Simulation summary

Q: What does RPBE give for sulfur at the Σ5 (210)[001] symmetric tilt grain boundary in fcc copper (areal solute density 1/0.86 nm⁻²) (remark: only its sign in r2SCAN was checked against measurements)?
A: The Δ(2γ_int) per solute atom in the Rice-Wang model, solute in the as-cleaved position (negative = embrittling) is -1.25 eV.

Q: What does RPBE give for N at the Cu/TiN coincidence interface (Cu(111) ∥ TiN(111), N-terminated) (1 solute per 0.66 nm², 4:3 surface unit cell match, twist angle 30°, TiN strain -2.4% and -2.4%) (remark: the same calculation in r2SCAN missed its lab check; an idealized interface, with no sites tried inside the TiN)?
A: The free-surface minus interface segregation energy per solute atom (Rice-Wang, negative = embrittling), with the solute on the TiN fracture surface is -1.82 eV.